Calculated properties

Compound	Space group	System	Theory	Remark	CBM depth below vacuum [eV]	experimental value
GaSe (gallium selenide)	-	two-dimensional structure	LDA	-	4.19	-
Pb$_{4}$S$_{2}$SeTe(100) surface	C2/m	21.1 Å thin film	HSE06@PBE	-	4.32	-
CdHgSeTe	R3m	(11-20) surface, 6.7 Å film	RPBE	-	3.85	-
α-tin(111) surface	-	hydrogen-terminated film, 7.5 Å thick	PBE	-	4.18	-
brookite titanium dioxide(010) surface	Pbca	4.6 Å thin film	HSE06	-	4.17	TiO2 (phase not stated): electron affinity = 3.9 eV
LiI (lithium iodide)	Fm-3m	(110) surface, 8.4 Å thin film	HSE06@PBE	-	1.84	LiI (Fm-3m): electron affinity = 1.4 eV
corundum-type gallium oxide(0001) surface	-	9.0 Å thin film	PBEsol	-	4.06	Ga2O3 (C2/m): electron affinity = 4 eV
Br$_{4}$CdZn	C2/m	two-dimensional structure, 2-layer stack	HSE06@PBE	-	3.61	-
Bi$_{3}$Sb$_{3}$Se$_{4}$Te$_{5}$	-	two-dimensional structure	vdW-DF-C09	doubtful	4.39	-
wurtzite GaAs	P63mc	(11-20) surface, 6.1 Å film	PBE	-	4.40	GaAs (F-43m): electron affinity = 4.07 eV (300 K)
SnSSe	-	sheet	HSE06	doubtful	4.97	-
PtS$_{4}$Sn	C2/m	two-dimensional structure, 3-layer stack	LDA	-	5.40	-